{"compound": "gas-phase dissociative electron attachment e⁻ + TeH(OtBu) → TeH⁻ + OtBu", "method": "ωB97M-V//ωB97X-D3(BJ)", "remark": "not checked against measurements", "thermochemical reaction threshold ΔE(0 K) [eV]": 0.06}
{"compound": "gas-phase dissociative ionization e⁻ + Si(GeH3)(NMe2)3 → Si(NMe2)3 + GeH3⁺ + 2 e⁻", "method": "r2SCAN-D4//ωB97X-D3(BJ)", "remark": "not checked against measurements", "thermochemical reaction threshold ΔE(0 K) [eV]": 11.12}
{"compound": "gas-phase ion-pair formation e⁻ + Cu(acac)(py) → Cu(py)⁺ + acac⁻ + e⁻", "system": "acac: acetylacetonato, py: pyridine", "method": "PBE0-D3(BJ)//ωB97X-D3(BJ)", "remark": "not checked against measurements", "thermochemical reaction threshold ΔE(0 K) [eV]": 6.79}
{"compound": "gas-phase dissociative ionization e⁻ + Ge(Me-amd)2 → Ge(Me-amd)⁺ + Me-amd + 2 e⁻", "system": "Me-amd: N,N'-dimethylacetamidinato", "method": "B2GP-PLYP-D3(BJ)//ωB97X-D3(BJ)", "remark": "not checked against measurements", "thermochemical reaction threshold ΔE(0 K) [eV]": 8.88}
{"compound": "the gas-phase ion-pair formation e⁻ + Mg(OH)(dmap) → Mg(OH)⁻ + dmap⁺ (rearranged) + e⁻", "system": "dmap: 1-dimethylamino-2-propoxo", "method": "ωB97M-V//ωB97X-D3(BJ)", "remark": "not checked against measurements", "thermochemical reaction threshold ΔE(0 K) [eV]": 8.02}
{"compound": "gas-phase dissociative electron attachment e⁻ + Ni(OH)(hfac) → Ni(hfac)⁻ + OH", "system": "hfac: hexafluoroacetylacetonato", "method": "ωB97M-V//ωB97X-D3(BJ)", "remark": "not checked against measurements; the double hybrid and the other functionals disagree; a ground state's spin is unsure", "thermochemical reaction threshold ΔE(0 K) [eV]": 1.92}
{"compound": "dissociative (e,2e) reaction of gas-phase SnF₄(C₂H₄) leading to neutral SnF₃(C₂H₄) and the F⁺ ion", "method": "CCSD(T)//ωB97X-D3(BJ)", "remark": "not checked against measurements", "thermochemical reaction threshold ΔE(0 K) [eV]": 21.97}
{"compound": "the gas-phase dissociative ionization e⁻ + Ge(SMe)4 → Ge(SMe)3 + SMe⁺ (rearranged) + 2 e⁻", "method": "r2SCAN-D4//ωB97X-D3(BJ)", "remark": "not checked against measurements", "thermochemical reaction threshold ΔE(0 K) [eV]": 10.90}